Computed values

1. RhCuAl$_2$ [P3m1, #156], lattice parameters set to AgCuAl$_2$ values: PBEsol (remark: doubtful) density of states within about 0.2 eV of the Fermi level 0.520 states/eV per atom
2. RuCuAl$_2$ [P4/mmm, #123]: LDA+SOC density of states within about 0.2 eV of the Fermi level 0.301 states/eV per atom, mean Fermi velocity 6.574 10⁵ m/s
3. dimolybdenum nitride (Mo$_2$N) [P4$_2$/mnm, #136], lattice parameters set to Ti$_2$N values: PBEsol density of states within about 0.2 eV of the Fermi level 0.698 states/eV per atom
4. inverse perovskite Sc$_3$AlC: PBEsol density of states within about 0.2 eV of the Fermi level 0.226 states/eV per atom, shear modulus (Hill average) 87.74 GPa, Young's modulus (Hill average) 206.5 GPa, elastic constant C11 234.2 GPa, elastic constant C12 42.47 GPa, elastic constant C44 82.71 GPa